Calculated properties

monoclinic SnPtS2Se2 in C2/m, No. 12, uniaxially strained by +1.6% along [001] / HSE06+D3(BJ) / calculated lowest direct band-gap energy E_dir 1.651 eV / energy difference ΔE with respect to the unstrained lattice 2.230 meV/atom / σ_uniaxial (tensile > 0) 2.087 GPa
monoclinic ordered Cs2Se0.5S2.5 in Cm, No. 8 / TM / enthalpy of formation -1.0 eV atom⁻¹